Computed values

| compound | space group | method | K$_{0}$ [GPa] |
|---|---|---|---|
| rhombohedral BeRb$_{2}$Cs$_{2}$As$_{2}$ | R$\bar{3}$m | hybrid DFT (HSE06) | 14 |
| tetragonal RbMg$_{4}$P$_{2}$Bi | P4/mmm | PET-OMat-S (machine-learned potential) | 25 |
| orthorhombic AuPtRhLu | Pmmm | HISS | 174 |
| orthorhombic Zn$_{5}$HgS$_{6}$ | C222 | Stillinger-Weber (force field) | 85 |